DFT results

We ran r2SCAN+rVV10 on Pb5AgCl12 (C2/m, no. 12) and found that its effective density of valence states at 300 K is 1e+21 per cm³ and its distance to the next valence band of its spin is 0.21 eV.

We ran r2SCAN+U on Li5VO9P2 (Ibam, no. 72) and found that its effective density of valence states at 300 K is 6.6e+20 per cm³, its distance to the next valence band of its spin is 0.00 eV and its distance to the valence top of the other spin is 1.99 eV.

We ran r2SCAN+U on W2VYO8 (P2/c, no. 13) and found that its effective density of valence states at 300 K is 1.2e+20 per cm³, its distance to the next valence band of its spin is 0.02 eV and its distance to the valence top of the other spin is 2.34 eV.

When NpTl4Se4 (C2/m, no. 12) is calculated with r2SCAN+rVV10, the effective density of valence states at 300 K is 9.1e+18 per cm³, the distance to the next valence band of its spin is 0.34 eV and the distance to the valence top of the other spin is 0.26 eV.

We ran r2SCAN on TcCsF6 (R-3m, no. 166) and found that its effective density of valence states at 300 K is 8.3e+20 per cm³, its distance to the next valence band of its spin is 0.00 eV and its distance to the valence top of the other spin is 2.65 eV.

When NpKRb2O4 (C2/m, no. 12) is calculated with r2SCAN, the effective density of valence states at 300 K is 1.2e+21 per cm³, the distance to the next valence band of its spin is 0.50 eV and the distance to the valence top of the other spin is 1.73 eV.

We ran r2SCAN on CrSe3O9 (Cc, no. 9) and found that its effective density of valence states at 300 K is 3.1e+20 per cm³, its distance to the next valence band of its spin is 0.02 eV and its distance to the valence top of the other spin is 0.47 eV.

We ran r2SCAN+U on V3SnO9 (Cc, no. 9) and found that its effective density of valence states at 300 K is 2.5e+20 per cm³, its distance to the next valence band of its spin is 0.05 eV and its distance to the valence top of the other spin is 2.40 eV.